DFT results

At the r²SCAN level, a missing gallium atom with 2 added H near the interface of amorphous SiO₂ on amorphous InGaZnO₄ (2.6 Å into the amorphous InGaZnO4 from interface 1) (remark: one site in one model; includes a wider rearrangement of the stack; not checked against measurements) shows an energy change on passivation, atoms exchanged with H₂ molecules, Fermi level at midgap of amorphous InGaZnO₄ (negative if exothermic) of -5.02 eV.

According to r²SCAN, a Si dangling bond (backed by three Si, a model of the Pb1 centre) with added H near the interface of SiO2 on Si(001) (0.7 Å into the Si from interface 2) (remark: one site in one model; a lower structure may be missing; the same calculation in HSE06 missed its lab check) has an energy of the passivation reaction with respect to free H₂ molecules, for a Fermi level at the center of the Si bandgap (negative values exothermic) of -1.16 eV.

At the r²SCAN level, an O vacancy with added H near the interface of amorphous HfO2 on amorphous SiO2 (1.2 Å into the amorphous HfO2 from interface 1) (remark: one site in one model; a nearby site is lower; a lower state of another sort isn't counted; a lower structure may be missing; the passivant doesn't stay bonded at the defect; includes a wider rearrangement of the stack; not checked against measurements) shows an energy change on passivation, atoms exchanged with H₂ molecules, Fermi level at midgap of amorphous HfO₂ (negative if exothermic) of -0.58 eV.

According to r²SCAN, the oxygen vacancy complexed with hydrogen in the vicinity of the interface of amorphous Al₂O₃ with bixbyite-type In₂O₃(001) (5.2 Å into the amorphous Al2O3 from interface 1) (remark: one site in one model; a nearby site is lower; a lower state of another sort isn't counted; a lower structure may be missing; the passivant doesn't stay bonded at the defect; includes a wider rearrangement of the stack; not checked against measurements) has a passivation reaction energy E_r w.r.t. molecular H₂, with the Fermi level midway between the VBM and CBM of In₂O₃ in the bixbyite structure (negative values exothermic) of -4.90 eV.

According to HISS, V_Ga decorated with H near the a-Al₂O₃/a-InGaZnO₄ interface (2.2 Å into the amorphous InGaZnO4 from interface 1) (remark: one site in one model; includes a wider rearrangement of the stack; the passivant doesn't stay bonded at the defect; its depth differs with its charge; not checked against measurements) has an energy change on passivation, atoms exchanged with H₂ molecules, Fermi level at midgap of amorphous InGaZnO₄ (negative if exothermic) of -2.47 eV.

At the HSE06 level, In-site Al with added H close to the a-HfO₂/a-In₃GaZn₂O₈ interface (3.3 Å into the amorphous In3GaZn2O8 from interface 1) (remark: one site in one model; not checked against measurements) shows an energy change on passivation, atoms exchanged with H₂ molecules, Fermi level at midgap of amorphous In₃GaZn₂O₈ (negative if exothermic) of -1.48 eV.

According to HSE06, an O vacancy with added H near the interface of amorphous HfO2 on amorphous InGaZn4O7 (6.7 Å into the amorphous InGaZn4O7 from interface 1) (remark: one site in one model; a lower structure may be missing; the passivant doesn't stay bonded at the defect; includes a wider rearrangement of the stack; its depth differs with its charge; not checked against measurements) has an energy change on passivation, atoms exchanged with H₂ molecules, Fermi level at midgap of amorphous InGaZn₄O₇ (negative if exothermic) of -1.54 eV.

At the HISS level, In-site Mg with added H close to the a-HfO₂/a-In₂O₃ interface (3.0 Å into the amorphous In2O3 from interface 1) (remark: one site in one model; includes a wider rearrangement of the stack; its depth differs with its charge; not checked against measurements) shows an energy change on passivation, atoms exchanged with H₂ molecules, Fermi level at midgap of amorphous In₂O₃ (negative if exothermic) of -3.17 eV.

According to HISS, an O vacancy with added 2 H near the interface of amorphous HfO2 on amorphous InGa3Zn2O8 (2.5 Å into the amorphous InGa3Zn2O8 from interface 1) (remark: one site in one model; includes a wider rearrangement of the stack; a lower structure may be missing; the passivant doesn't stay bonded at the defect; not checked against measurements) has an energy change on passivation, atoms exchanged with H₂ molecules, Fermi level at midgap of amorphous InGa₃Zn₂O₈ (negative if exothermic) of -4.33 eV.

At the r²SCAN level, oxygen vacancy with incorporated hydrogen near the interface between amorphous Al₂O₃ and the amorphous InGaZn₄O₇ beneath it (2.2 Å into the amorphous InGaZn4O7 from interface 1) (remark: one site in one model; a lower structure may be missing; the passivant doesn't stay bonded at the defect; includes a wider rearrangement of the stack; its depth differs with its charge; not checked against measurements) shows an energy change on passivation, atoms exchanged with H₂ molecules, Fermi level at midgap of amorphous InGaZn₄O₇ (negative if exothermic) of -0.85 eV.